DFT results

With ωB97X-D3(BJ), we obtain for the entrance-channel complex of the gas-phase MoOF₄ + SiH₃OH → MoO(OSiH₃)F₃ + HF reaction (singlet; second reactant: a molecular model of a lone silanol, in its smallest model; surface modeled: silica) a d(Mo–F) for the bond broken by the reaction of 1.85 Å, a Mayer bond order for the molybdenum–fluorine bond that undergoes cleavage in the reaction of 0.89, a d(H–O) for the bond broken by the reaction of 0.96 Å, a Mayer bond order for the hydrogen–oxygen bond that undergoes cleavage in the reaction of 0.93, a Mo-O internuclear distance for the bond formed in going from reactants to products of 2.37 Å and a bond order (Mayer) of the Mo–O bond formed on going from reactants to products of 0.24.
Calculations on gaseous MoFCl2⁺ (triplet, cation of: dichlorofluoromolybdenum) with ωB97X-D3(BJ) yield a r(Mo-F) of 1.770 Å, a centre-to-ligand Mo–Cl distance of 2.158 Å, a θ_Cl-Mo-Cl of 108 deg, a minimum Cl-Mo-F angle of 126 deg and a largest angle subtended at Mo by Cl and F of 127 deg.
With ωB97X-D3(BJ), we obtain for the transition state of the gas-phase reaction MoOF4 + Si(NH2)(OSiH3)3 → MoO(NHSi(OSiH3)3)F3 + HF (singlet path; second reactant: a molecular model of an amino group on oxide; surface modeled: silicon oxynitride) a length of the breaking Mo–F bond of 2.30 Å, a Mayer bond order (MBO) of the Mo–F bond being broken of 0.39, a length of the breaking H–N bond of 1.33 Å, a Mayer bond order (MBO) of the H–N bond being broken of 0.35, a forming Mo–N bond length of 2.08 Å and a forming-bond Mo-N Mayer BO of 0.78.
Calculations on the reactant complex of the gas-phase ligand exchange MoOF4 + SiH3N(CH3)2 → MoO(N(CH3)2)F3 + SiH3F (calculated as a singlet) with ωB97X-D3(BJ) yield a d(Mo–F) for the bond broken by the reaction of 1.86 Å, a Mayer bond order for the molybdenum–fluorine bond that undergoes cleavage in the reaction of 0.86, a d(Si–N) for the bond broken by the reaction of 1.78 Å, a Mayer bond order for the silicon–nitrogen bond that undergoes cleavage in the reaction of 0.89, a Mo-N internuclear distance for the bond formed in going from reactants to products of 2.47 Å and a bond order (Mayer) of the Mo–N bond formed on going from reactants to products of 0.31.
With ωB97X-D3(BJ), we obtain for the gas-phase protonolysis TS for MoOF₄ + CH₃OH → MoO(CH₃O)F₃ + HF (on the singlet surface) a length of the breaking Mo–F bond of 2.20 Å, a Mayer bond order (MBO) of the Mo–F bond being broken of 0.42, a length of the breaking H–O bond of 1.19 Å, a Mayer bond order (MBO) of the H–O bond being broken of 0.48, a forming Mo–O bond length of 2.03 Å and a forming-bond Mo-O Mayer BO of 0.68.
Calculations on the ligand-exchange pathway from MoO₂F₂ + AlI₃ to MoO₂FI + AlFI₂ in the gas phase with ωB97X-D3(BJ) yield a reacting Mo-F bond length in reactant 1 of 1.84 Å, a Mayer's bond order for the reacting molybdenum-fluorine bond in the first-listed reactant of 0.82, a Mo Hirshfeld charge (first reactant) of 1.10 e, a length of the reacting Al–I bond in the second reactant of 2.43 Å, a second-reactant Mayer bond order for the Al–I bond that undergoes reaction of 1.29 and a q_Hirshfeld(Al) in reactant 2 of 0.35 e.
Calculations on the gas-phase reaction MoOF4 + Si(O)(OSiH3)2 → MoO(OSiF(OSiH3)2)F3 (second reactant: a molecular model of a silanone, which is an Si=O; surface modeled: silica) with ωB97X-D3(BJ) (remark: the new group bends back onto the metal, which a surface may not allow) yield a r(Mo···F) in the product (cleaved bond) of 4.41 Å, a MBO(Mo···F) for the cleaved bond in the product of 0.00, a Mo–O internuclear separation for the product's new bond of 1.85 Å, a Mayer bond order of the new Mo-O bond in the product of 0.95, a Si–F internuclear separation for the product's new bond of 1.58 Å and a Mayer bond order of the new Si-F bond in the product of 1.23.
With ωB97X-D3(BJ), we obtain for the gas-phase reaction MoOF4 + cyclo[NHSiH2NHSiH2] → MoO(NHSiH2NHSiH2F)F3 (second reactant: a molecular model of a silazane ring of two Si; surface modeled: silicon nitride) a reacting Mo-F bond length in reactant 1 of 1.84 Å, a Mayer's bond order for the reacting molybdenum-fluorine bond in the first-listed reactant of 0.90 and a Mo Hirshfeld charge (first reactant) of 1.13 e.
With ωB97X-D3(BJ), we obtain for the entrance-channel complex of the gas-phase MoOF₄ + SiH(NH₂)₃ → MoH(O)F₃ + SiF(NH₂)₃ reaction (singlet; second reactant: a molecular model of a hydride on nitride; surface modeled: silicon nitride) a d(Mo–F) for the bond broken by the reaction of 1.85 Å, a Mayer bond order for the molybdenum–fluorine bond that undergoes cleavage in the reaction of 0.88, a d(Si–H) for the bond broken by the reaction of 1.48 Å, a Mayer bond order for the silicon–hydrogen bond that undergoes cleavage in the reaction of 0.97, a Mo-H internuclear distance for the bond formed in going from reactants to products of 3.79 Å and a bond order (Mayer) of the Mo–H bond formed on going from reactants to products of 0.00.
With ωB97X-D3(BJ), we obtain for the gas-phase reaction MoOF4 + SiF(OH)(OSiH3)2 → MoO(OSiF(OSiH3)2)F3 + HF (second reactant: a molecular model of a silanol beside a fluoride; surface modeled: silica) a reacting Mo-F bond length in reactant 1 of 1.84 Å, a Mayer's bond order for the reacting molybdenum-fluorine bond in the first-listed reactant of 0.90, a Mo Hirshfeld charge (first reactant) of 1.13 e, a length of the reacting H–O bond in the second reactant of 0.96 Å and a second-reactant Mayer bond order for the H–O bond that undergoes reaction of 0.93.
Calculations on the transition state of the gas-phase abstraction MoF5 + H → MoF4 + HF (triplet path) with ωB97X-D3(BJ) yield a length of the breaking Mo–F bond of 1.94 Å, a Mayer bond order (MBO) of the Mo–F bond being broken of 0.72, a forming H–F bond length of 1.81 Å and a forming-bond H-F Mayer BO of 0.10.
Calculations on the bimolecular gas-phase insertion step SiH₂ + MoOF₄ → MoO(SiH₂F)F₃ with ωB97X-D3(BJ) yield a reacting Mo-F bond length in reactant 1 of 1.84 Å, a Mayer's bond order for the reacting molybdenum-fluorine bond in the first-listed reactant of 0.90 and a Mo Hirshfeld charge (first reactant) of 1.13 e.
Calculations on the transition state of the gas-phase reaction MoOF4 + SiH(OSiH3)3 → MoO(Si(OSiH3)3)F3 + HF (singlet path; second reactant: a molecular model of a hydride; surface modeled: silica) with ωB97X-D3(BJ) (remark: another of the model's groups binds in the highest saddle, which may lie too low) yield a length of the breaking Mo–F bond of 2.14 Å, a Mayer bond order (MBO) of the Mo–F bond being broken of 0.49, a length of the breaking H–Si bond of 1.80 Å, a Mayer bond order (MBO) of the H–Si bond being broken of 0.31, a forming Mo–Si bond length of 2.63 Å and a forming-bond Mo-Si Mayer BO of 0.63.
Calculations on the TS structure for the gas-phase reaction between MoF₆ and Si(OH)(NH₂)₃ forming Mo(OSi(NH₂)₃)F₅ with loss of HF (singlet path; second reactant: a molecular model of a silanol on nitride; surface modeled: silicon nitride) with ωB97X-D3(BJ) yield a length of the breaking Mo–F bond of 2.20 Å, a Mayer bond order (MBO) of the Mo–F bond being broken of 0.52, a length of the breaking H–O bond of 1.24 Å, a Mayer bond order (MBO) of the H–O bond being broken of 0.37, a forming Mo–O bond length of 1.97 Å and a forming-bond Mo-O Mayer BO of 0.80.
With ωB97X-D3(BJ), we obtain for the transition state of the gas-phase reaction MoF6 + cyclo[NHSiH2NHSiH2] → Mo(cyclo[NSiH2NHSiH2])F5 + HF (singlet path; second reactant: a molecular model of a silazane ring of two Si; surface modeled: silicon nitride) a length of the breaking Mo–F bond of 2.32 Å, a Mayer bond order (MBO) of the Mo–F bond being broken of 0.46, a length of the breaking H–N bond of 1.39 Å, a Mayer bond order (MBO) of the H–N bond being broken of 0.25, a forming Mo–N bond length of 2.03 Å and a forming-bond Mo-N Mayer BO of 0.87.
With ωB97X-D3(BJ), we obtain for the MoF₆ + Si(NH₂)(OSiH₃)₃ → Mo(NH₂)F₅ + SiF(OSiH₃)₃ transition state (gas phase) (singlet path; second reactant: a molecular model of an amino group on oxide; surface modeled: silicon oxynitride) a length of the breaking Mo–F bond of 2.09 Å, a Mayer bond order (MBO) of the Mo–F bond being broken of 0.46, a length of the breaking Si–N bond of 1.89 Å, a Mayer bond order (MBO) of the Si–N bond being broken of 0.82, a forming Mo–N bond length of 2.13 Å and a forming-bond Mo-N Mayer BO of 0.80.
With ωB97X-D3(BJ), we obtain for the Mo(CH₃)F₅···Al(CH₃)₂F product complex formed by gas-phase ligand exchange between MoF₆ and Al(CH₃)₃ (calculated as a singlet) a d(Mo–F) for the bond broken by the reaction of 2.10 Å, a Mayer bond order for the molybdenum–fluorine bond that undergoes cleavage in the reaction of 0.42, a d(Al–C) for the bond broken by the reaction of 4.23 Å, a Mayer bond order for the aluminum–carbon bond that undergoes cleavage in the reaction of 0.00, a Mo-C internuclear distance for the bond formed in going from reactants to products of 2.12 Å and a bond order (Mayer) of the Mo–C bond formed on going from reactants to products of 1.11.
Calculations on gaseous MoF3⁻ (quintet, anion of: molybdenum trifluoride) with ωB97X-D3(BJ) (remark: a ground state's spin is unsure) yield a centre-to-ligand Mo–F distance of 1.989 Å, a smallest ∠(F–Mo–F) of 86 deg and a largest angle subtended at Mo by two F atoms of 137 deg.
With ωB97X-D3(BJ), we obtain for the transition state for the gas-phase ligand-exchange reaction MoF₆ + SiCl₄ → MoClF₅ + SiCl₃F (on the singlet surface) a length of the breaking Mo–F bond of 2.19 Å, a Mayer bond order (MBO) of the Mo–F bond being broken of 0.33, a length of the breaking Si–Cl bond of 2.33 Å, a Mayer bond order (MBO) of the Si–Cl bond being broken of 0.62, a forming Mo–Cl bond length of 2.49 Å and a forming-bond Mo-Cl Mayer BO of 0.78.